Task: estimate the ωB97X-D3(BJ) result for gaseous YBr3⁺ (doublet, cation of: yttrium tribromide).
Answer: shortest Y–Br bond length (central atom to ligand) 2.491 Å, longest Y(center)–Br(ligand) distance 2.630 Å, smallest Br–Y–Br bond angle 67 ° and largest ∠Br–Y–Br 116 °

Q: What does RPBE on r²SCAN+rVV10 geometries give for a shorted capacitor of polar (Pca21) Hf0.5Zr0.5O2 (001) between TaN(001) electrodes (8 cation planes thick, ordered alloy, rock-salt TaN strained to fit the film, abrupt single-domain model, polarization counted from cubic fluorite) (remark: the same calculation in HSE06 missed its lab check; the electrode is strained by up to 6.9%)?
A: The n-type Schottky barrier with polarisation pointing away from the interface is 1.21 eV, the n-type Schottky barrier with polarisation pointing towards the interface is 0.93 eV, the depth of the valence-band maximum below the electrode Fermi level (P away from the interface) is 2.94 eV and the E<sub>F</sub> − E<sub>V</sub> at the interface that the polarisation points towards is 3.22 eV.